DFT results

Within PBEsol on HSE06 geometries, a manganese-on-boron substitution in c-boron nitride (q = -1, S = 5/2, approximately Td symmetry) is found to have a total boron spin population of 0.37 electrons, a total manganese spin population of 3.88 electrons and a total nitrogen spin population of 0.75 electrons.